First-principles data

Ca16NiO32Si7 (space group Cm) / r²SCAN / calculated E_g: 0.4 eV
beta-gallium(II) sulfide, interstitial Na (Na_i) / the study of a defect in DD-RSH-CAM (with r²SCAN+rVV10's lattice and size correction) / donor level below the CBM (DD-RSH-CAM): 0.34 eV / defect acceptor ionization energy E_A − E_V from DD-RSH-CAM: 2.42 eV / DD-RSH-CAM energy separation between the deepest defect level and the nearer of the VBM and CBM: 0.34 eV
strontium lead oxide (Sr3PbO4) (space group Pm-3m) / r²SCAN / volume: 17 Å^3/atom
NiV15Si8O56 (space group R3) / HSEsol / volumetric mass density: 3.03 g/cm3 / decomposition energy (negative if stable): 96 meV/atom
Hf5Te4 (space group I4/m) / r²SCAN+rVV10 / E_f: -0.7 eV per atom
GeIn2S (space group I-42d) / r²SCAN / lowest E_f (antisite pair): 1.57 eV
intermetallic Rh2Sn (space group Pnma) / r²SCAN / volumetric mass density: 11.40 g/cm3 / decomposition energy (negative if stable): -12 meV/atom / cohesive energy: 5.05 eV per atom / DOS at the Fermi level: 0.55 per eV per atom
zirconium boride (Zr2B) (space group R-3m) / r²SCAN+rVV10 / E_f: -0.5 eV per atom
Bi15Mg32TaO72 (space group P3) / HSE / calculated E_g: 2.9 eV
rubidium palladium selenide (Rb2PdSe2) (space group Immm) / r²SCAN / magnetic moment per atom: 0.0 μB/atom
lanthanum nitride (La2N) (space group R-3m) / r²SCAN+D4 / volume: 26 Å^3/atom
FeCoP (space group Pnma) / r²SCAN / degree of elongation of the equilibrium particle shape: 1 / equilibrium morphology flatness: 1.04 / largest {hkl} Wulff area fraction: 50 % / average surface energy γ_avg of the Wulff particle: 1.73 J m-2 / energy of formation of a 5 nm nanocrystal: -0.283 eV per atom / Wulff crystal sphericity: 0.94
Nb3WS8 (space group R3m) / r²SCAN+rVV10 / volume: 19 Å^3/atom
TbNiGe2 (space group Cmcm), (110) surface, no spin / GGA-PBEsol / work function: 3.5 eV
Cd4SSe3 (space group Pmm2) / r²SCAN+rVV10 / E_f: -0.7 eV per atom
C2SiV5 (space group I4/mcm) / r²SCAN / volume: 11 Å^3/atom
O8P3Rb (space group P-3), (01-12) slab / r²SCAN / E_surf: 0.4 J m-2
FeGa8O28Si7 (space group P1) / r²SCAN (remark: the magnetic order is undecided) / highest magnetic moment on any atom: 2.90 Bohr magnetons / μ_0M_s: 0.10 T / energy gain of the FM state over the most stable alternative spin configuration: 0.0 meV per magnetic atom
CHf5N4 (space group R-3m), interstitial Se (Se_i) / r²SCAN (remark: with one C atom pushed out of its site, sensitive to the k-mesh, with the framework broken) / binding energy of a single interstitial Se atom: -7.06 eV
MgHg2 (space group I4/mmm), (110) surface / GGA-PBEsol / work function: 4.0 eV
zirconium manganese germanide (ZrMnGe) (space group Pnma), (101) slab / r²SCAN / non-dissociative H2 adsorption energy with the r2SCAN functional: -0.37 eV
intermetallic CaPtIn (space group Pnma), (010) slab / r²SCAN / non-dissociative H2O adsorption energy with the r2SCAN functional: -0.96 eV
intermetallic CeFe4Al8 (space group I4/mmm) / r²SCAN / volumetric mass density: 4.99 g/cm3 / decomposition energy (negative if stable): -29 meV/atom / cohesive energy: 4.31 eV per atom / DOS at the Fermi level: 0.53 per eV per atom
intermetallic V5Mo4Al (space group P4/mmm) / r²SCAN+rVV10 / highest magnetic moment on any atom: 0.78 Bohr magnetons / μ_0M_s: 0.00 T / absolute value of the spin polarization at E_F: 0.00 % / energy gain of the FM state over the most stable alternative spin configuration: -10 meV per magnetic atom